Computed values

orthorhombic MgLi₂ (Cmcm, #63), Cd_Mg, substitution level 1/12
functional: DFT (PBE)
lattice constant a: 4.878 Å
lattice constant b: 10.23 Å
lattice constant c: 4.878 Å
mean distance from the doped site to its 14 nearest neighbours: 3.134 Å
change in volume per atom: -0.939 %